First-principles data

With HSE06+D3(BJ), we obtain for a nanosheet of orthorhombic copper germanate (1L) (remark: not the ground state) a highest spin magnetic moment among all atomic sites of 0.754 μB.
With SevenNet-l3i5 (machine-learned potential), we obtain for an In atom occupying a Hg lattice site (site 1 of 3) in orthorhombic CdHg6SeTe6 (space group Imm2) (1 of 12 replaced) a ΔE_sub of -0.34 eV.